* RuSO4 [Cmcm]: r2SCAN meta-GGA K_0 110 GPa
* Cs2PbZnO4 [Pc]: r2SCAN meta-GGA density 6.09 g cm⁻³, ΔE vs. competing phases 57 meV per atom, atomisation energy per atom 3.49 eV per atom
* AgNdOS [P4/nmm, #129]: r2SCAN meta-GGA shear modulus 38 GPa, Young's modulus of elasticity 100 GPa
* AgBi5Nb4O18 [Pmc21, #26]: HSE06 hybrid DFT net magnetic moment μ 0.00 μB/atom
* Bi8Br12O8Pd [C2/m, #12]: r2SCAN+rVV10 formation energy from the elements -1.07 eV per atom
* Na2YBiTe4 [P2/m], (111) surface: r2SCAN+rVV10 ionisation energy 4.98 eV
* CsGaSi9Te2Zr6 [Pmm2, #25]: r2SCAN+rVV10 net magnetic moment μ 0.00 μB/atom
* Se8Tb6Th [Cmcm, #63]: r2SCAN meta-GGA (remark: 4f moments left out) net magnetic moment μ 0.00 μB/atom
* Hg3S2Se4Zn3 [I-42d, #122]: G0W0@r2SCAN (with r2SCAN's spin-orbit coupling added) minimum vertical band gap from one-shot GW with spin-orbit coupling 1.20 eV, computed energy of the minimum direct gap above E_g in G₀W₀ with SO coupling 0.00 eV
* N5Zr4 [I4/m, #87]: r2SCAN meta-GGA formation energy from the elements -1.79 eV per atom
* Hf4LiNaS12Sc2 [C2/m, #12]: HSE06 hybrid DFT computed band gap 2.25 eV
* S4Ta5V [Aem2, #39]: r2SCAN meta-GGA V/N 17.8 Å³/atom
* VW12Pb [P4/nmm]: r2SCAN meta-GGA formation energy from the elements 0.01 eV per atom
* Be2H6Ru [R-3, #148]: HSE06 hybrid DFT computed min. direct gap 4.76 eV, computed E_gap with SO coupling 4.27 eV
* Ra2Ba2O(O2)3 [Cmmm], (010) surface: band alignment in G0W0 (on r2SCAN's bands) (remark: from the mean of two faces 0.6 eV apart; about 0.5 eV less on a face of like energy; the crystal distorts in a learned potential) E_vac − E_VBM (G0W0, lowest-energy surface) 4.65 eV, electron affinity χ at the G_0W_0 level 0.35 eV
* AcCu3O4 [Pm-3n, #223]: r2SCAN meta-GGA maximum local magnetic moment 0.38 μ_B, saturation magnetic polarisation J_s 0.00 T, magnitude of the spin polarisation P at the Fermi energy 0.00 %, ferromagnetic stabilization energy relative to the lowest competing magnetic order -8 meV per magnetic atom